Calculated properties

When the band of the bend of SiH bonded to two Ge (mixed with the bend of H bonded to two Si; the lower in wavenumber of 2 such; one mode per cell) at the reacting site after the step Cl* + H* → HCl(g) (with both atoms from the first of two neighbouring top atoms that aren't dimerised (SiH-Cl and SiH-H); each site atom also has an outer H) on otherwise H-covered Ge(001)-2×1, with its top layer of Si (2.6 nm² cell) is calculated with DFT-PBEsol (remark: not checked against measurements; the product may have lower forms; rough, from few k-points), the infrared intensity (per cell, summed over both in-plane directions) is 160 km/mol.